{"compound": "cleavage of the Se(CF3)–CF3 bond in gas-phase Se(CF3)2", "method": "B2GP-PLYP-D3(BJ)//ωB97X-D3(BJ)", "remark": "not checked against measurements", "bond dissociation energy at 0 K [eV]": 2.58}
{"compound": "dissociation of gaseous Ni(PH3) into Ni and PH3", "method": "B2GP-PLYP-D3(BJ)//ωB97X-D3(BJ)", "remark": "not checked against measurements; the double hybrid and the other functionals disagree", "bond dissociation energy at 0 K [eV]": 2.03}
{"compound": "gas-phase dissociation BMeI2 → BI2 + CH3", "method": "PBE0-D3(BJ)//ωB97X-D3(BJ)", "remark": "not checked against measurements", "bond dissociation energy at 0 K [eV]": 4.27}
{"compound": "gas-phase dissociation B(O)Me → BO + CH3", "method": "PBE0-D3(BJ)//ωB97X-D3(BJ)", "remark": "not checked against measurements", "bond dissociation energy at 0 K [eV]": 4.86}
{"compound": "vapor-phase elimination of atomic F from CoF2(NH2) to give CoF(NH2)", "method": "CCSD(T)//ωB97X-D3(BJ)", "remark": "not checked against measurements", "bond dissociation energy at 0 K [eV]": 3.55}
{"compound": "gas-phase dissociation MoCl2(NCMe)2 → MoCl2(NCMe) + MeCN", "system": "NCMe: acetonitrile", "method": "ωB97M-V//ωB97X-D3(BJ)", "remark": "not checked against measurements", "bond dissociation energy at 0 K [eV]": 0.78}
{"compound": "gas-phase dissociation SeH(OtBu) → Se(OtBu) + H", "method": "B2GP-PLYP-D3(BJ)//ωB97X-D3(BJ)", "remark": "not checked against measurements", "bond dissociation energy at 0 K [eV]": 2.82}
{"compound": "vapor-phase elimination of atomic O from IO2 to give IO", "method": "PBE0-D3(BJ)//ωB97X-D3(BJ)", "remark": "not checked against measurements", "bond dissociation energy at 0 K [eV]": 2.33}
{"compound": "gas-phase dissociation ZnMe(tBu) → Zn(tBu) + CH3", "method": "PBE0-D3(BJ)//ωB97X-D3(BJ)", "remark": "not checked against measurements", "bond dissociation energy at 0 K [eV]": 2.84}
{"compound": "dissociation of gaseous As(OH) into As and OH", "method": "ωB97M-V//ωB97X-D3(BJ)", "remark": "not checked against measurements", "bond dissociation energy at 0 K [eV]": 3.23}
{"compound": "gas-phase dissociation MoMeF → MoF + CH3", "method": "PBE0-D3(BJ)//ωB97X-D3(BJ)", "remark": "not checked against measurements", "bond dissociation energy at 0 K [eV]": 2.41}
{"compound": "gas-phase dissociation Nb(NtBu) → Nb + NtBu", "method": "PBE0-D3(BJ)//ωB97X-D3(BJ)", "remark": "not checked against measurements", "bond dissociation energy at 0 K [eV]": 5.09}
{"compound": "cleavage of the AlH3–CO bond in gas-phase AlH3(CO)", "method": "PBE0-D3(BJ)//ωB97X-D3(BJ)", "remark": "not checked against measurements", "bond dissociation energy at 0 K [eV]": 0.52}
{"compound": "gas-phase dissociation SiMeBr3 → SiBr3 + CH3", "method": "r2SCAN-D4//ωB97X-D3(BJ)", "remark": "not checked against measurements", "bond dissociation energy at 0 K [eV]": 3.50}
{"compound": "the gas-phase dissociation AsOCl → AsCl + O", "method": "CCSD(T)//ωB97X-D3(BJ)", "remark": "not checked against measurements", "bond dissociation energy at 0 K [eV]": 5.24}
{"compound": "cleavage of the ZrCl–OH bond in gas-phase ZrCl(OH)", "method": "CCSD(T)//ωB97X-D3(BJ)", "remark": "not checked against measurements; a ground state's spin is unsure", "bond dissociation energy at 0 K [eV]": 5.84}